Calculations on lanthanum hexaboride (#221) with r2SCAN+rVV10 yield an average DOS within approximately ±0.2 eV of the Fermi level of 0.123 states/eV per atom.

Calculations on TiRuAs (P-62m) (at 2 GPa) with PW91 yield an average DOS within approximately ±0.2 eV of the Fermi level of 0.797 states/eV per atom.

With DFT-LDA, we obtain for delta-niobium(III) nitride an average DOS within approximately ±0.2 eV of the Fermi level of 0.475 states/eV per atom.

With GGA-PBEsol, we obtain for Cd1 Pt2 Sr2 (#71) (shear strain of +4.5% between the [100] and [010] directions) an average DOS within approximately ±0.2 eV of the Fermi level of 0.443 states/eV per atom, a strain energy of 5.548 meV atom⁻¹ and a shear stress of 1.690 GPa.

With GGA-PBEsol, we obtain for Co2 Ni1 Rh1 (#25) (uniaxial strain ε = +1.2% along [010]) an average DOS within approximately ±0.2 eV of the Fermi level of 1.046 states/eV per atom, a spin polarisation in the vicinity of the Fermi level of -42.18 % and a highest spin moment of any atom of 1.895 μ_B.

Calculations on Re1 S4 Zr1 (#187) with GGA-PBE yield an average DOS within approximately ±0.2 eV of the Fermi level of 0.570 states/eV per atom.

Calculations on Sc3SnC (Pm-3m) with GGA-PBEsol yield an average DOS within approximately ±0.2 eV of the Fermi level of 0.486 states/eV per atom.

With GGA-PBEsol, we obtain for O6 Pb1 Sr1 Ta2 (#123) (at the lattice parameters of BaSrTa2O6) an average DOS within approximately ±0.2 eV of the Fermi level of 0.372 states/eV per atom.

With GGA-PBE, we obtain for GeSi7 (R3) (-1.5% biaxial strain in the (0001) plane, other dimensions held) (remark: doubtful) an average DOS within approximately ±0.2 eV of the Fermi level of 0.117 states/eV per atom.

With revPBE, we obtain for CuAu-type LiBi an average DOS within approximately ±0.2 eV of the Fermi level of 0.347 states/eV per atom, an average vF of 12.38 10⁵ m/s, an orientationally averaged unscreened plasma frequency of 8.157 eV, a ħω_p,ab of 9.122 eV, an ωp ∥ c of 5.761 eV and a mean ρ0 × λ over crystal directions of 10.25 10⁻¹⁶ Ω m².

With DFT-LDA, we obtain for AuSbS2 (P4mm) an average DOS within approximately ±0.2 eV of the Fermi level of 0.231 states/eV per atom and an average vF of 10.46 10⁵ m/s.

With r²SCAN, we obtain for Mo1 Ru1 V2 (#225) (external pressure of 6 GPa) an average DOS within approximately ±0.2 eV of the Fermi level of 0.423 states/eV per atom.

With PBE+D3(BJ), we obtain for Nb2 Se3 Te1 (#156) an average DOS within approximately ±0.2 eV of the Fermi level of 0.878 states/eV per atom.

With optB86b-vdW, we obtain for C1 Hf1 N1 Zr1 (#10) (uniaxial strain ε = -1% along [001]) an average DOS within approximately ±0.2 eV of the Fermi level of 0.254 states/eV per atom, a strain energy of 1.846 meV atom⁻¹ and a uniaxial stress σ (positive in tension) of -4.431 GPa.

Calculations on cubic tungsten monocarbide with r2SCAN+SOC yield an average DOS within approximately ±0.2 eV of the Fermi level of 0.530 states/eV per atom.

Calculations on TaRu2Ag (Fm-3m) (at 20 GPa) with r2SCAN+SOC yield an average DOS within approximately ±0.2 eV of the Fermi level of 1.181 states/eV per atom and an average vF of 3.304 10⁵ m/s.